Calculated properties

Formula & Symmetry & Case & Theory & Remark & Binding energy (positive for attraction) [eV] \\
\hline
cubic Mo & Im$\bar{3}$m & substitutional Ru-Cl pair (both on Mo sites), supercell of 108 sites, pair 3.06 Å apart on sites 2.73 Å apart, no host atom adjacent to both & r2SCAN meta-GGA & this method missed its lab check on indium's pairs in Cu and Ag & 0.377 \\
Ru & P63/mmc & Mn-H pair (Mn on Ru's site and interstitial H), 96-site supercell, 4.48 Å apart, sharing 1 host neighbour, H beside 6 Ru & r2SCAN meta-GGA & not checked against measurements; the functionals find different magnetic states; this functional magnetizes the host in some of these cells, perhaps spuriously & -0.005 \\